Calculated properties

PbGeO3 (space group Pm-3m, No. 221) | DFT-r2SCAN | crystal density 9.61 g/cm^3 | formation energy ΔEcp relative to the most competing phases 177 meV per atom | crystal binding energy relative to isolated atoms 4.51 eV/atom; vs measured: PbGeO3 (phase not stated): density = 6.54 g/cm³ (single crystal)
Sr3Pd3CdAs4 (space group Pmmm, No. 47) | DFT-r2SCAN | crystal density 6.71 g/cm^3 | formation energy ΔEcp relative to the most competing phases 47 meV per atom | crystal binding energy relative to isolated atoms 3.67 eV/atom | density of states at the Fermi level 0.38 per eV per atom
epsilon carbide (Fe3C) | DFT-r2SCAN | crystal density 7.33 g/cm^3 | formation energy ΔEcp relative to the most competing phases 149 meV per atom | crystal binding energy relative to isolated atoms 5.25 eV/atom | density of states at the Fermi level 0.57 per eV per atom; vs measured: Fe3C (cementite, Pnma): density = 7.694 g/cm³
InTeBr (space group Pnnm, No. 58) | r²SCAN+rVV10 | crystal density 5.21 g/cm^3 | formation energy ΔEcp relative to the most competing phases -13 meV per atom | crystal binding energy relative to isolated atoms 2.90 eV/atom
LiTeF5 (space group I4, No. 79) | DFT-r2SCAN | crystal density 3.48 g/cm^3 | formation energy ΔEcp relative to the most competing phases 23 meV per atom | crystal binding energy relative to isolated atoms 3.68 eV/atom
body-centered tetragonal Ga, non-spin-polarized | DFT-r2SCAN | crystal density 6.49 g/cm^3 | crystal binding energy relative to isolated atoms 2.70 eV/atom | density of states at the Fermi level 0.34 per eV per atom; vs measured: Ga (Cmce): cohesive energy = 2.82 eV per atom (heat of atomization); Ga (face-centred orthorhombic, Cmce): density = 5.91 g/cm³ (293 K)
Tl2MgSe4 (space group I-4, No. 82) | r²SCAN+rVV10 | crystal density 6.15 g/cm^3 | formation energy ΔEcp relative to the most competing phases 78 meV per atom | crystal binding energy relative to isolated atoms 3.04 eV/atom
CoBe3Zn2 (space group R-3m, No. 166) | DFT-r2SCAN | crystal density 5.98 g/cm^3 | formation energy ΔEcp relative to the most competing phases 59 meV per atom | crystal binding energy relative to isolated atoms 3.27 eV/atom | density of states at the Fermi level 0.29 per eV per atom